Compound, Functional, Remark, pK_a at 25 °C
H⁺ release on reaction of aqueous [TiO(OH)3]⁻ with H2O to form [TiO(OH)4]²⁻, PBE0-D3(BJ)/SMD//B3LYP-D4 with no outer waters and a literature proton hydration energy, the same calculation in ωB97M-V/SMD missed its lab check; the method's mean absolute error on like measurements is 4.1 log units, 21.7
acid ionization of [Mn(NH3)(H2O)5]³⁺ in water to H⁺ and the conjugate base [Mn(NH3)(OH)(H2O)4]²⁺, LC-ωPBE-D3(BJ)/SMD//B3LYP-D4 with no outer waters and a literature proton hydration energy, the same calculation in ωB97M-V/SMD missed its lab check; the method's mean absolute error on like measurements is 4.1 log units, -7.2